Calculated properties

v2-sregTM gives lead replacing aluminum (site 3 of 3) in orthorhombic Al2Ti (#65) (1 in 24) an average DOS within approximately ±0.4 eV of the Fermi level of 0.468 states/eV per atom.